First-principles data

Compound	Functional	Result
NaCl (100) [Fm3̄m]/CaCd₂Sb₂ (0001) [P3̄m1]	r2SCAN+rVV10 with HSE06 band edges	valence-band offset (NaCl minus CaCd₂Sb₂) -4.41 eV; conduction-band offset (NaCl minus CaCd₂Sb₂) 1.69 eV
CaHI (001) [P4/nmm]/CaO₂ (001) [I4/mmm]	r2SCAN+rVV10 with HSE06 band edges	valence-band offset (CaHI minus CaO₂) -0.0468 eV; conduction-band offset (CaHI minus CaO₂) -1.24 eV
BeSe (110) [F4̄3m]/HfO₂ (010) [Pbca], lattice match 3	r2SCAN+rVV10 with HSE06 band edges	valence-band offset (BeSe minus HfO₂) 3.13 eV; conduction-band offset (BeSe minus HfO₂) 0.461 eV
Si₂N₂O (110) [Cmc2₁]/Ca₄P₂O (001) [I4/mmm]	r2SCAN+rVV10 with HSE06 band edges	valence-band offset (Si₂N₂O minus Ca₄P₂O) -2.32 eV; conduction-band offset (Si₂N₂O minus Ca₄P₂O) 2.29 eV